Simulation summary

NbScSr₂O₆ (space group C2/m) / SCAN+rVV10 / theoretical minimum direct energy gap 3.555 eV